Computed values

Task: estimate the r²SCAN+rVV10 result for a single Cu adatom on Cu(111) with 1.5% in-plane biaxial compression (remark: this method missed its lab check on metal adatoms).
Answer: adsorption energy from the free atom (negative if bound) -3.173 eV

Task: estimate the r²SCAN+rVV10 result for a single oxygen atom on the (0001) face of titanium (remark: not checked against measurements).
Answer: adsorption energy from the free atom (negative if bound) -8.894 eV